Simulation summary

| Crystal | System | Theory | Remark | Result |
|---|---|---|---|---|
| reaction of [In(C$_{10}$H$_{13}$N$_2$O$_8$)(H$_2$O)] with H$_2$O in water to give [In(C$_{10}$H$_{12}$N$_2$O$_8$)(H$_2$O)$_2$]⁻ and H⁺ | ligand, in any protonation state: ethylenediaminetetraacetate | r²SCAN-D4/SMD//B3LYP-D4 with no outer waters and a literature proton hydration energy | the same calculation in ωB97M-V/SMD missed its lab check; the method's mean absolute error on like measurements is 4.0 log units | acidity constant pK_a at 25 °C 2.2 |
| amorphous phase of In-Ga-Zn-O with 3:2:1 cation stoichiometry | Ga atom (bonded to 5 O; to 6 O without the defect; 2.39 Å from the defect) at an O vacancy with one H 2.3 Å away (charge -1; as H on metal; the missing O was bonded to 2 In and 2 Ga; the metals nearest to the vacant site are In at 1.8 Å, Ga at 2.2 Å, In at 2.4 Å, Ga at 2.4 Å and In at 2.8 Å) | DFT (r2SCAN) | such values missed their lab check; a learned potential made the glass; metals trap two of the electrons, and in HSE06 such forms are almost never as stable as charge +1 | ⁷¹Ga quadrupole coupling constant (C_Q) -7.1 MHz; EFG tensor asymmetry 0.56 |
| Al(111) (clean surface) | ordered monolayer of the thiol C6H5F9S (R-SH → RS* + ½ H2, R = 1H,1H,2H,2H-perfluorohexyl), Γ = 3.63 molecules nm⁻², 1/cell | rev-vdW-DF2 | not checked against measurements; a thicker slab binds a little more weakly | grafting energy per molecule from the vapour onto the ungrafted surface (favourable when negative) -1.65 eV; ΔE$_{rxn}$ per unit area (vs uncoated surface + gas, negative if exothermic) -6.0 eV/nm² |
| SiH$_3$CH$_3$ adsorbate on Si-terminated NbSi$_2$(10-12) bearing 16.3 F atoms nm⁻² | 1.53 nm² of surface per periodic cell | rev-vdW-DF2 | the surface itself rearranges; it may split as it lands; the layer has a lower arrangement that the search missed; may include a further rebuilding of the surface | q$_{Bader}$(ads) 0.06 e; change in work function due to adsorption -0.19 eV; highest-frequency harmonic mode of the adsorbate 3033 1/cm |
| hydroxylated α-cristobalite SiO$_2$(101) (4.9 OH/nm², single silanols) | etch step (*O)3Zr(OH) + HCl(g) → (*O)3ZrCl + H2O(g) (HCl replacing OH; Zr in place of the reacting Si atom), computational cell spanning 1.63 nm² in the surface plane | r²SCAN+rVV10 | - | ΔZPE_ads (before reaction) 0.04 eV |
| gaseous Na4(C8H6F6NO)4 (C8H6F6NO has SMILES C=CCN=C(C=C([O-])C(F)(F)F)C(F)(F)F) | from the crystal with space group P21/c, 4 formula units per primitive cell, an ordered model of a disordered crystal | rev-vdW-DF2 | - | μ 0.02 D; d$_{avg}$(Na–F) 2.527 Å; d$_{avg}$(Na–N) 2.397 Å; d$_{avg}$(Na–O) 2.357 Å; mean Na–Na distance across the bridging ligands 3.399 Å |
| an extra Mo atom in amorphous Y2O3 | charge +5, mean over cells' lowest sites | DFT (r2SCAN) | this method missed its lab check; a learned potential made the glass | shortest interatomic distance from Mo 1.83 Å |
| an O vacancy with added 2 Cl near the interface of SiO2 on Si(001) (model 2) | 0.8 Å into the Si from interface 1 | HISS | one site in one model; a metastable level in HSE06; the same calculation in HSE06 missed its lab check | trap energy E$_T$ − E$_V$ for the +2/+1 transition, referenced to the Si valence band 0.19 eV |